Computed values

According to r²SCAN, NiPdGaAl [P4mm] has an ε2^inter(3 eV) of 11 and an ε2^inter(5 eV) of 9.3. At the r²SCAN level, MgZr2Al [P4/mmm] shows an ε2^inter(0.5 eV) of 47, an ε2^inter(0.75 eV) of 32, an ε2^inter(1 eV) of 24, an ε2^inter(1.25 eV) of 25, an ε2^inter(1.5 eV) of 29 and an ε2^inter(2 eV) of 20. At the r²SCAN level, LaPt4Si [Cmcm] shows an ε2^inter(3 eV) of 14 and an ε2^inter(5 eV) of 8.8. At the r²SCAN level, MgPt5As [P4/mmm] shows an ε2^inter(0.5 eV) of 19, an ε2^inter(0.75 eV) of 18, an ε2^inter(1 eV) of 30, an ε2^inter(1.25 eV) of 40, an ε2^inter(1.5 eV) of 46 and an ε2^inter(2 eV) of 41. At the r²SCAN level, Mg2PtSi2 [C2/m] shows an ε2^inter(3 eV) of 18 and an ε2^inter(5 eV) of 7.4. At the r²SCAN level, Ir3PdGe4 [Pm] shows an ε2^inter(0.5 eV) of 26, an ε2^inter(0.75 eV) of 14, an ε2^inter(1 eV) of 10, an ε2^inter(1.25 eV) of 13, an ε2^inter(1.5 eV) of 16 and an ε2^inter(2 eV) of 15. According to r²SCAN, Y4AgS2 [Cmcm] has an ε2^inter(3 eV) of 6.6 and an ε2^inter(5 eV) of 5.8. According to r²SCAN, Ca2ZrPt4Ge3 [P-4m2] has an ε2^inter(3 eV) of 9.6 and an ε2^inter(5 eV) of 8.4. According to r²SCAN, Y5AuZn2 [I4/mcm] has an ε2^inter(3 eV) of 6.3 and an ε2^inter(5 eV) of 6.4. At the r²SCAN level, Cu2PdSe4 [Imma] shows an ε2^inter(3 eV) of 6.3 and an ε2^inter(5 eV) of 3.1. At the r²SCAN level, Sr2ZnBiN [P4/mmm] shows an ε2^inter(3 eV) of 11 and an ε2^inter(5 eV) of 7.3. At the r²SCAN level, ScHf2Pd3 [Imma] shows an ε2^inter(3 eV) of 5.1 and an ε2^inter(5 eV) of 12. According to r²SCAN, CaNi5Sb3 [Cmcm] has an ε2^inter(3 eV) of 7.5 and an ε2^inter(5 eV) of 6.8. According to r²SCAN, NbNiAs [Pnma] has an ε2^inter(0.5 eV) of 77, an ε2^inter(0.75 eV) of 52, an ε2^inter(1 eV) of 38, an ε2^inter(1.25 eV) of 28, an ε2^inter(1.5 eV) of 23 and an ε2^inter(2 eV) of 21. At the r²SCAN level, VMo2 [Cmcm] shows an ε2^inter(0.5 eV) of 86, an ε2^inter(0.75 eV) of 56, an ε2^inter(1 eV) of 45, an ε2^inter(1.25 eV) of 42, an ε2^inter(1.5 eV) of 34 and an ε2^inter(2 eV) of 28. At the r²SCAN level, LaPt2AlSi [P4/nmm] shows an ε2^inter(3 eV) of 9.1 and an ε2^inter(5 eV) of 8.5. According to r²SCAN, CrRh2 [I4/mmm] has an ε2^inter(0.5 eV) of 139, an ε2^inter(0.75 eV) of 89, an ε2^inter(1 eV) of 70, an ε2^inter(1.25 eV) of 62, an ε2^inter(1.5 eV) of 47 and an ε2^inter(2 eV) of 37. At the r2SCAN+U level, BiU3O4 [P4/mmm] shows an ε2^inter(0.5 eV) of 20, an ε2^inter(0.75 eV) of 15, an ε2^inter(1 eV) of 7.9, an ε2^inter(1.25 eV) of 9.0, an ε2^inter(1.5 eV) of 5.2 and an ε2^inter(2 eV) of 4.8. At the r²SCAN level, La2Au5Al3 [Ibam] shows an ε2^inter(0.5 eV) of 135, an ε2^inter(0.75 eV) of 60, an ε2^inter(1 eV) of 36, an ε2^inter(1.25 eV) of 30, an ε2^inter(1.5 eV) of 21 and an ε2^inter(2 eV) of 11. According to r²SCAN, LaPtZn2Ga [Imm2] has an ε2^inter(0.5 eV) of 76, an ε2^inter(0.75 eV) of 56, an ε2^inter(1 eV) of 46, an ε2^inter(1.25 eV) of 33, an ε2^inter(1.5 eV) of 22 and an ε2^inter(2 eV) of 12. According to r²SCAN, Ni5CuB2 [Immm] has an ε2^inter(3 eV) of 12 and an ε2^inter(5 eV) of 8.0. According to r2SCAN+rVV10, Sn6SbTe3S2 [C2/m] has an ε2^inter(0.5 eV) of 32, an ε2^inter(0.75 eV) of 23, an ε2^inter(1 eV) of 26, an ε2^inter(1.25 eV) of 39, an ε2^inter(1.5 eV) of 47 and an ε2^inter(2 eV) of 45. According to r²SCAN, V5GaSi2 [I4/mcm] has an ε2^inter(3 eV) of 17 and an ε2^inter(5 eV) of 7.1. At the r²SCAN level, Sr2Cu3ZnSn4 [P-4m2] shows an ε2^inter(3 eV) of 13 and an ε2^inter(5 eV) of 5.6. According to r2SCAN+rVV10, TiTeS [P3m1] has an ε2^inter(0.5 eV) of 3.7, an ε2^inter(0.75 eV) of 28, an ε2^inter(1 eV) of 29, an ε2^inter(1.25 eV) of 28, an ε2^inter(1.5 eV) of 11 and an ε2^inter(2 eV) of 8.9. According to r²SCAN, Sr2PtAg [P4/mmm] has an ε2^inter(3 eV) of 6.4 and an ε2^inter(5 eV) of 3.1. At the r²SCAN level, Sc4HfCu5 [P4/mmm] shows an ε2^inter(3 eV) of 8.2 and an ε2^inter(5 eV) of 7.4. According to r²SCAN, Y3ZnAl2 [P4/mmm] has an ε2^inter(3 eV) of 16 and an ε2^inter(5 eV) of 4.3. According to r²SCAN, AuZn6Ga [P-1] has an ε2^inter(0.5 eV) of 76, an ε2^inter(0.75 eV) of 49, an ε2^inter(1 eV) of 38, an ε2^inter(1.25 eV) of 31, an ε2^inter(1.5 eV) of 25 and an ε2^inter(2 eV) of 28. At the r²SCAN level, Sc2PtZn [Fm-3m] shows an ε2^inter(3 eV) of 7.8 and an ε2^inter(5 eV) of 11. At the r²SCAN level, Sc2MoC2 [C2/c] shows an ε2^inter(0.5 eV) of 43, an ε2^inter(0.75 eV) of 31, an ε2^inter(1 eV) of 26, an ε2^inter(1.25 eV) of 20, an ε2^inter(1.5 eV) of 16 and an ε2^inter(2 eV) of 8.7. According to r²SCAN, La2NiIrZn4 [Amm2] has an ε2^inter(3 eV) of 15 and an ε2^inter(5 eV) of 6.9.